Calculations on m-phase ZrO₂ (P21/c) containing calcium at 6.25% and molybdenum at 6.25% of all cations (stress-free, one quasi-random Zr28Ca2Mo2O64 cell) with r2SCAN+rVV10 yield an average AIM (Bader) charge of Ca of 1.57 e, an average AIM (Bader) charge of Zr of 2.68 e, an average AIM (Bader) charge of Mo of 2.85 e and an average AIM (Bader) charge of O of -1.31 e.
Calculations on Pca2₁ ZrO₂ with Ca on 3.12% and W on 3.12% of the cation sites (stress-free, one quasi-random Zr30CaWO64 cell) with r2SCAN+rVV10 yield an average AIM (Bader) charge of Ca of 1.58 e, an average AIM (Bader) charge of Zr of 2.69 e, an average AIM (Bader) charge of W of 3.14 e and an average AIM (Bader) charge of O of -1.33 e.